Calculated properties

When Lu4GeAs3 (Pm-3m) is calculated with r²SCAN, the root-mean-square Fermi velocity is 6.67 10⁵ m/s.
When ordered Ga₀.₇₅Al₀.₂₅ (Cm, No. 8) is calculated with r²SCAN, the root-mean-square Fermi velocity is 10.66 10⁵ m/s, the plasma frequency along a is 2.13 eV, the plasma frequency along b is 6.45 eV and the plasma frequency along c is 3.91 eV.